Simulation summary

| Crystal | Case | Functional | Remark | Result |
|---|---|---|---|---|
| amorphous Ga-Zn oxide (Ga:Zn = 1:5) | O atom (bonded to 4 Zn; 2.96 Å from the defect) at interstitial H (charge -1; as H on metal; nearest metals Zn at 1.5 Å, Zn at 2.0 Å, Zn at 2.7 Å, Zn at 2.8 Å and Zn at 3.0 Å) | DFT-r2SCAN | not checked against measurements; a learned potential made the glass; usually not the lowest form at this charge; without the cell's charged background, about 0.2 eV higher per unit of positive charge; with the core hole its sign may differ | initial-state O 1s binding energy relative to the average for oxygen in the defect-free film 0.26 eV; defect-induced initial-state shift in the O 1s binding energy of the same atom -0.07 eV |
| the reaction Ni(CH2CHCH2)2* → Ni(CH2CHCH2)* + CH2CHCH2* on Ni-terminated δ-Ni2Si(100) (axes b < a < c) precovered with 2.9 CH2CHCH2 per nm² | 1.05 nm² cell | optB88-vdW//rev-vdW-DF2 | the same calculation in rev-vdW-DF2 missed its lab check on clean surfaces' barriers; the saddle has no imaginary mode on a rigid slab | E$_{TS}$ − E$_{IS}$, with the adsorbed reactant as initial state 0.92 eV; transition-state energy relative to the gas-phase reactant 0.00 eV; transition-state destabilization relative to the clean surface, both energies referenced to the gas (positive = less stable) 2.58 eV |
| antipolar Pbca-ZrO$_{2}$ with 6.25% of the host cations replaced by calcium and 12.5% by niobium | zero stress, one Zr$_{26}$Nb$_{4}$Ca$_{2}$O$_{64}$ special quasirandom structure (SQS) | HSE06 on r2SCAN+rVV10 geometries | not checked against measurements | E − E_Pca2_1 -2.3 meV per formula unit |
| cleavage of AlH(CH$_{3}$)$_{2}$I* into AlH(CH$_{3}$)$_{2}$* and I* on the Al/Cu-terminated (101) surface of θ-phase CuAl$_{2}$ | - | r2SCAN+rVV10//rev-vdW-DF2 | the same calculation in rev-vdW-DF2 missed its lab check; a bond is so stretched that an adsorbate may be little more than its pieces; the barrier may be far too high, as the path may not begin at the reactant's lowest pose | E$_{TS}$ − E$_{IS}$, with the adsorbed reactant as initial state 0.56 eV |